Computed values

[GGA-PBEsol] IrZrP(100) (Pnma, No. 62), 9.7 Å thick: γ_surf = 2.68 J/m²
[DFT-LDA] Zr2PtGe (P21/m), (100) surface, 10.2 Å film (remark: doubtful: it includes the strain energy of another functional's geometry): γ_surf = 1.90 J/m²
[PET-OMat-S (machine-learned potential)] Al5Co2Rh2Ru(010) (Cm, No. 8), 6.2 Å thick: γ_surf = 2.05 J/m²
[HSE] Y4AgAl3 (P4/mmm), (110) surface, 5.0 Å film (remark: doubtful: it includes the strain energy of another functional's geometry): γ_surf = 1.11 J/m²
[HSE] Ti6NO (P-31c), (10-10) surface, 8.9 Å film (remark: doubtful: it includes the strain energy of another functional's geometry): γ_surf = 2.19 J/m²
[r²SCAN] W2B3(100) (Imm2, No. 44), 12.1 Å thick: γ_surf = 3.46 J/m²
[PET-OMAD-S (machine-learned potential)] GaCsP(100) (Immm, No. 71), 5.8 Å thick: γ_surf = 0.63 J/m²
[PET-OMat-S+D3(BJ) (machine-learned potential)] ZnHg2SeTe2(010) (Cm, No. 8), 6.6 Å thick: γ_surf = 0.35 J/m²
[SevenNet-0 (machine-learned potential)] WTaN(100) (P4/nmm, No. 129), 7.7 Å thick: γ_surf = 2.75 J/m²
[r²SCAN] CdCu2SiSSe3(010) (Cm, No. 8), 11.9 Å thick: γ_surf = 0.54 J/m²
[r²SCAN] Pt3Mn(0001) (P6_3/mmc, No. 194), 4.5 Å thick: γ_surf = 1.59 J/m²
[MACE-MPA-0 (machine-learned potential)] D022 Ni3W(100), 3.5 Å thick: γ_surf = 2.48 J/m²
[r²SCAN] ZnPb3STe3(010) (Amm2, No. 38), 11.8 Å thick: γ_surf = 0.23 J/m²
[HSE] AlTi2N(10-10) (P6_3/mmc, No. 194), 5.1 Å thick (remark: doubtful: it includes the strain energy of another functional's geometry): γ_surf = 2.52 J/m²
[HISS+SOC] Rh3Ga2Al2 (R-3m), (0001) surface, 20.2 Å film (remark: doubtful: it includes the strain energy of another functional's geometry): γ_surf = 1.34 J/m²
[r2SCAN+SOC] In4AgMg5(110) (P4/mmm, No. 123), 9.2 Å thick: γ_surf = 0.68 J/m²
[GGA-PBEsol] AuPt5(110) (P4/mmm, No. 123), 3.9 Å thick: γ_surf = 2.09 J/m²
[r²SCAN] Sc5Co (C2/m), (100) surface, 10.1 Å film: γ_surf = 1.16 J/m²
[SevenNet-l3i5 (machine-learned potential)] SnPd6Te2(10-10) (P-62m, No. 189), 12.9 Å thick: γ_surf = 0.61 J/m²
[r2SCAN+D3(BJ)-ATM] InNb4Te4Se4(001) (F-43m, No. 216), 5.5 Å thick (remark: doubtful: it includes the strain energy of another functional's geometry): γ_surf = 0.44 J/m²
[r2SCAN+rVV10] ordered Sr0.5Ca2.5Zn2(110) (P4/mmm, No. 123), 10.4 Å thick (remark: doubtful: it includes the strain energy of another functional's geometry): γ_surf = 0.70 J/m²
[PET-OMAD-S (machine-learned potential)] ordered PbSe0.5Te0.5(010) (C2/m, No. 12), 11.1 Å thick: γ_surf = 0.45 J/m²
[r²SCAN] GaAuCa2(110) (Amm2, No. 38), 9.1 Å thick: γ_surf = 0.72 J/m²
[HSE] Cr4V5(110) (I4/mmm, No. 139), 12.3 Å thick (remark: doubtful: it includes the strain energy of another functional's geometry): γ_surf = 3.12 J/m²
[r²SCAN] NbPdSi (Pnma), (010) surface, 9.4 Å film: γ_surf = 2.45 J/m²
[HSE] Al2AuPtLa(100) (P4/nmm, No. 129), 8.7 Å thick (remark: doubtful: it includes the strain energy of another functional's geometry): γ_surf = 1.27 J/m²
[GGA-PBEsol] RbSb2Se4(001) (P-1, No. 2), 9.3 Å thick: γ_surf = 0.24 J/m²
[HSE] Ir8W(001) (I4/mmm, No. 139), 3.8 Å thick (remark: doubtful: it includes the strain energy of another functional's geometry): γ_surf = 3.48 J/m²
[PET-OMat-S (machine-learned potential)] Ir2Co3 (I4/mmm), (110) surface, 3.7 Å film: γ_surf = 2.61 J/m²
[EAM (force field)] AlAgCo2(11-20) (P-6m2, No. 187), 4.0 Å thick: γ_surf = 1.53 J/m²
[GGA-PBEsol] CuLi4NBr2(100) (Immm, No. 71), 3.6 Å thick: γ_surf = 0.67 J/m²
[r²SCAN] Ag5Se4(001) (I4/m, No. 87), 8.6 Å thick (remark: doubtful: it includes the strain energy of another functional's geometry): γ_surf = 0.17 J/m²